Computed values

compound & symmetry & system & functional & remark & result \\
\hline
amorphous indium zinc oxide with an atomic In:Zn ratio of 1:1 & - & O atom (bonded to 1 In and 3 Zn; 3.08 Å from the defect) at an O vacancy holding one H (charge -1; as H on metal; the missing O was bonded to 1 In and 2 Zn; nearest metals Zn at 1.8 Å, In at 2.4 Å, Zn at 2.4 Å, In at 3.4 Å and Zn at 3.7 Å) & r2SCAN meta-GGA & such values missed their lab check; a learned potential made the glass; it may ionize in a larger cell; metals trap two of the electrons, and in HSE06 such forms are almost never as stable as charge +1 & quadrupole coupling C_Q of ¹⁷O -2.46 MHz; field-gradient asymmetry η 0.18 \\
H_i near the SiO$_2$/Al$_{0.25}$Ga$_{0.75}$N interface, both polar faces of Al$_{0.25}$Ga$_{0.75}$N & - & 3.6 Å into the amorphous SiO2 from interface 1, the metal face, (0001), of Al0.25Ga0.75N against SiO2, bonded to 1 O at charge +1, bonded to 1 Si at charge -1, Fermi level at the VBM of Al0.25Ga0.75N, against H2 molecules & HISS & one site in one model; the defect moves or rebonds away from this site; not converged with the cell's size; not checked against measurements & formation energy (charge 0) 2.17 eV; formation energy (charge -1) 4.14 eV \\
zinc blende Si$_{0.5}$Ge$_{0.5}$ & - & Hg$_{\mathrm{Si}}$ center, an ordered alloy, charge 0, spin 1, about C3v symmetry, nucleus: Ge with 4 Si at 2.40 to 2.41 Å, 3.83 Å from the atom with the most spin, mean of 6 alike & PBEsol on HSE06 geometries & the ground state is unsure; the isotropic part lacks core polarization & isotropic ⁷³Ge hyperfine coupling a -2.71 MHz; axial ⁷³Ge hyperfine coupling b (A∥ = a + 2b) -0.89 MHz \\
gas-phase ligand exchange Mo(CH2CHCH2)Cp(CO)2 + Al(CH3)3 → Mo(CH3)Cp(CO)2 + Al(CH2CHCH2)(CH3)2 & - & - & PW6B95-D3(BJ) on a saddle from the learned potential OrbMol-v2 & not checked against measurements; DFT didn't confirm this saddle & transition-state electronic energy relative to the separated reactants (singlet path, step 1 of 2) 110.8 kJ/mol \\
Ir & Fm-3m & randomly placed F atoms on Ir sites, 5.8 per 100 lattice sites, atoms at rest, averaged over directions & LDA + Kubo-Greenwood on PBEsol geometries & many defects may have changed form on relaxing & residual resistivity 27.1 μΩ cm; residual resistivity per defect concentration 4.7 μΩ cm per % of sites \\
amorphous indium zinc oxide with an atomic In:Zn ratio of 1:5 & - & Zn atom (bonded to 5 O; 3.14 Å from the defect) at interstitial H (charge -1; as H on metal; nearest metals In at 1.8 Å, Zn at 2.7 Å, In at 2.8 Å, Zn at 2.9 Å and Zn at 2.9 Å) & r2SCAN meta-GGA & such values missed their lab check; a learned potential made the glass; usually not the lowest form at this charge; includes a lasting rearrangement of the glass & quadrupole coupling C_Q of ⁶⁷Zn 14.9 MHz; field-gradient asymmetry η 0.46 \\
substitution step from [WO$_2$(C$_2$O$_4$)(OH)(H$_2$O)]⁻ to [WO$_2$(C$_2$HO$_4$)(C$_2$O$_4$)(H$_2$O)]⁻ in water (C$_2$H$_2$O$_4$ consumed, H$_2$O released) & - & ligand, in any protonation state: oxalate & PBE0-D3(BJ)/SMD//B3LYP-D4 with 12 explicit outer waters & not checked against measurements, and ωB97M-V/SMD's mean absolute error on binding constants is 2.5 log units; a structure keeps a stray imaginary mode; a species may have a lower form & log10 of the equilibrium constant at 25 °C -8.1 \\
initially unpassivated ZrN(100) with chlorine adsorbed to an areal density of 7.2 atoms/nm² & - & in-plane supercell area: 0.84 nm2 & r2SCAN+rVV10 & from a provisional projection & mean Cl-Zr ICOHP (added Cl bonded to 1 Zr) -5.42 eV; mean Cl-Zr bond order ICOBI (added Cl bonded to 1 Zr) 0.96 \\
decomposition of WOCl$_4$* to WCl$_4$* + O* over silicon-terminated tetragonal WSi$_2$(112) with preadsorbed chlorine (6.4 atoms/nm²) & - & periodic surface cell of 1.24 square nanometres & harmonic transition-state theory on r2SCAN+rVV10//rev-vdW-DF2 & the same calculation in rev-vdW-DF2 missed its lab check on clean surfaces' barriers; the surface itself rearranges; the layer has a lower arrangement that the search missed; the saddle has no imaginary mode on a rigid slab; the layer rearranges into a higher form than its reference, and a lower one may exist; may include a further rebuilding of the surface; DFT didn't follow the whole path; the saddle is mainly another motion than the bond's breaking; may be too fast, as any rise to the separated fragments isn't counted & log10 of the forward rate constant in s⁻¹ (200 °C) -2.6; log10 of the forward rate constant in s⁻¹ (300 °C) -0.2; log10 of the forward rate constant in s⁻¹ (400 °C) 1.5 \\
clean (0001)-oriented surface of La$_2$O$_3$ in the hexagonal phase & - & reaction LaCl3(py)2* + 3 H* (on O) → La vacancy holding 3 H + LaCl3(py)2(g) (py = pyridine) at a top La atom (originally bonded to 6 O), in-plane supercell area: 1.20 nm2 & HSE06-D3(BJ)//r2SCAN+rVV10 & not checked against measurements; a state may be metastable & desorption energy of the etch product 4.08 eV \\
ZnO & P63mc & wurtzite structure, under a constant hydrostatic pressure of 4 GPa, in tension along [0001], other stresses relaxed, stress and strain counted from the hydrostatic state & DFT (PBEsol) & - & true tensile stress (at 1% tensile strain) 1.39 GPa; true tensile stress (at 2.5% tensile strain) 3.71 GPa; true tensile stress (at 5% tensile strain) 7.99 GPa; true tensile stress (at 7.5% tensile strain) 12.8 GPa; true tensile stress (at 10% tensile strain) 17.9 GPa; true tensile stress (at 12.5% tensile strain) 23.1 GPa \\
CH$_3$CH$_2$I* → CH$_2$CH$_2$I* + H* on Ru(0001) precovered with 4.9 I/nm² & - & periodic surface cell of 1.02 square nanometres & rev-vdW-DF2 & not checked against measurements; an adsorbed state may be short-lived & reaction energy (each species adsorbed separately) 0.49 eV \\